Task: estimate the PBEsol result for Hf₂ZrGeO₈ (#121).
Answer: formation energy from the elements -3.15 eV atom⁻¹

Q: What does HSE06 give for IrCo5 (P-62m) (remark: doubtful: it relaxed to a cell whose proportions differ from the given one's by over 8%)?
A: The formation energy from the elements is -0.04 eV atom⁻¹.

Q: What does r2SCAN give for NbPt₂Ni (#139)?
A: The formation energy from the elements is -0.63 eV atom⁻¹.

Q: What does PET-OMat-S (machine-learned potential) give for IrPt₅Cu₄ (#123)?
A: The formation energy from the elements is -0.08 eV atom⁻¹.